| Formula | System | Functional | Remark | Result |
|---|---|---|---|---|
| interstitial hydrogen near the interface between amorphous SiO2 and monolayer MoS2 | depth 0.4 Å in 1L-MoS2 (from interface 2), 1 O neighbours at q = +1, 1 S neighbours at q = -1 | HSE06+D3(BJ) | one site in one model; a metastable level; includes a wider rearrangement of the stack; this method missed its lab check; includes rebonding | vertical level above valence band of monolayer MoS2 (charge 0 to +1) 0.71 eV; relaxation energy after the vertical transition (charge 0 to +1) 1.22 eV; mass-weighted displacement ΔQ between the charge states (+1/0) 5.2 amu^½ Å |
| S at the O site near the interface of a-HfO2 on ML MoS2 | d = 5.5 Å from interface 2 into a-HfO2, local coordination 3 × Hf | HSE06+D3(BJ) | one site in one model; a metastable level; not converged with the cell's size; its depth differs with its charge; this method missed its lab check; includes rebonding | vertical level above valence band of monolayer MoS2 (charge +3 to +2) 2.15 eV; relaxation energy after the vertical transition (charge +3 to +2) 1.41 eV; mass-weighted displacement ΔQ between the charge states (+3/+2) 22.6 amu^½ Å |